First-principles data

At the r2SCAN+SOC level, FeSi-type AlPt shows a mean density of states in a window of roughly ±0.2 eV centred on EF of 0.196 states/eV per atom. At the LDA level, CuAu3 (space group I4/mmm) ((100)-plane biaxial strain: +2.4%, cell clamped out of plane) shows a mean density of states in a window of roughly ±0.2 eV centred on EF of 0.293 states/eV per atom and a mean Fermi speed of 10.92 10⁵ m/s. According to optB88-vdW, ZnCu2Sc (space group Fm-3m) has a mean density of states in a window of roughly ±0.2 eV centred on EF of 0.659 states/eV per atom and a mean Fermi speed of 4.691 10⁵ m/s. According to r2SCAN+SOC, AlCu5 (space group P-62m) has a mean density of states in a window of roughly ±0.2 eV centred on EF of 0.278 states/eV per atom.